Calculated properties

Ni solute atom at a CSL interface of Mo(110) and Ti(0001) (areal solute density 1/1.05 nm⁻², commensurate 15:14 surface cells, θ = 0.4°, ε(Ti) = 1.4%, -0.6%) was studied in r²SCAN (remark: not checked against measurements; an idealized interface, with no sites tried inside the Ti; the partner has distorted; may depend strongly on the coverage; the host has moments that may be an artifact), where its free-surface segregation energy in molybdenum, solute on the Mo fracture surface, referenced to a bulk substitutional site (negative if bound) equals -0.83 eV.
Sn at the coincidence interface of Mo(110) with two sheets of graphene (one solute atom per 1.12 nm², matched at 16:22 surface cells, rotated by 6.2°, graphene strained by -0.1% and -2.6%) was studied in r2SCAN+rVV10 (remark: not checked against measurements; an idealized interface, with no sites tried inside the graphene), where its free-surface segregation energy from a substitutional site in bulk Mo (negative if bound) (solute on the graphene fracture surface) equals 2.35 eV.
Within r²SCAN, Sn segregated to the coincidence interface between Mo(110) and body-centered cubic Ta(110) (areal solute density 1/0.63 nm⁻², commensurate 9:8 surface cells, θ = 19.5°, ε(Ta) = 1.1%, 1.1%) (remark: not checked against measurements; an idealized interface, with no sites tried inside the Ta; an atom of the conductor has entered the other material) is found to have a free-surface segregation energy in molybdenum, solute on the Mo fracture surface, referenced to a bulk substitutional site (negative if bound) of -2.87 eV.
Within r²SCAN, Sc at the Σ5 symmetric tilt grain boundary with [001] tilt axis and (210) GB plane in bcc Mo (0.89 nm² per solute atom) (remark: not checked against measurements) is found to have an E(solute at its as-cleaved free-surface site) − E(solute on a substitutional site in bulk Mo) of -1.19 eV.